Calculated properties

C DB with three Si nearest neighbours near the interface of SiO2/4H-SiC, polar faces, 0.8 Å into the 4H-SiC from interface 2, the C face, (000-1), of 4H-SiC against SiO2, total charge 0, reaction: among the atoms of C• + HCl, a step that breaks Cl-H and forms Si-Cl and O-H by HISS (remark: one path at one site in one model; not checked against measurements) => E_IS − E(DB⁰) − E(HCl, gas) 0.27 eV, final-state energy relative to the isolated neutral dangling bond and gas-phase HCl 1.58 eV, E(separated products) − E(separated reactants) 2.87 eV
silicon dangling bond with two O back-bonds and one Si back-bond near the SiO2/Si(001) interface (model no. 2), 0.9 Å into the amorphous SiO2 from interface 1, total charge 0, reaction: Si• + HCl → Si-Cl + H by RPBE (remark: one path at one site in one model; not checked against measurements) => E_IS − E(DB⁰) − E(HCl, gas) 0.41 eV, final-state energy relative to the isolated neutral dangling bond and gas-phase HCl 0.78 eV, E(separated products) − E(separated reactants) 0.68 eV
near-interface Si dangling bond with one Si–Si and two Si–O back bonds in a stack of SiO2 on Si0.75Ge0.25(110) coherently strained to Si, 1.4 Å into the amorphous SiO2 from interface 1, total charge 0, reaction: Si• + HCl → Si-Cl + H by r2SCAN+rVV10 (remark: one path at one site in one model; not checked against measurements) => E_IS − E(DB⁰) − E(HCl, gas) 0.13 eV, transition-state energy relative to the isolated neutral dangling bond and gas-phase HCl 0.71 eV, final-state energy relative to the isolated neutral dangling bond and gas-phase HCl 0.09 eV, E(separated products) − E(separated reactants) 0.18 eV